Simulation summary

formula; symmetry; system; expt.; theory; result
MgAu2P2S6; C2; -; -; r²SCANh; "computed direct band gap 2.69 eV; ρ 4.40 g/cm3; energy relative to competing phases 17 meV/atom"
MnNi3Pt4; I4/mmm; (110) slab; -; DFT-r2SCAN; surface formation energy 2.20 J m-2
Pt11Ge6; Amm2; neutral vacant Pt site (VPt); -; DFT-PBEsol; vacancy-induced Δμ_tot 0.00 μB
Cr3B2; Cmmm; nonmagnetic calculation; -; DFT-r2SCAN; enthalpy of formation -0.24 eV atom⁻¹
CaNi12Ge3As4; P-6; -; -; DFT-PBEsol; "modulus of rigidity 41 GPa; modulus of elasticity in tension 112 GPa"
TlCo3O6; Cmcm; -; -; DFT-r2SCAN; "ρ 6.98 g/cm3; crystal binding energy relative to isolated atoms 4.51 eV atom⁻¹"
Ti2V2Mo6ZnGe3C8; Cm; -; -; DFT-r2SCAN; enthalpy of formation -0.34 eV atom⁻¹
LaSi2N3Cl2; R32; -; -; DFT-r2SCAN; net magnetization 0.00 μB per atom
Hg2ZnBeTe4; I-42m; -; -; r²SCAN+rVV10; enthalpy of formation -0.30 eV atom⁻¹
LaCuSi; P63/mmc; -; -; DFT-r2SCAN; "ρ 5.93 g/cm3; energy relative to competing phases -41 meV/atom; crystal binding energy relative to isolated atoms 4.83 eV atom⁻¹; total density of states (TDOS) at E_F 0.30 per eV per atom"
La3BiO3; C2/m; -; -; DFT-r2SCAN; mean atomic volume 22.5 Å³/atom
boron oxide; P-6; -; "B2O3 (amorphous): density 1812 kg/m³, or 1.812 g/cm³ (298 K); B2O3 (phase not stated): cohesive energy 748.81 kcal/mol (single crystal, 0 K)"; DFT-r2SCAN; "ρ 1.47 g/cm3; energy relative to competing phases 46 meV/atom; crystal binding energy relative to isolated atoms 6.68 eV atom⁻¹"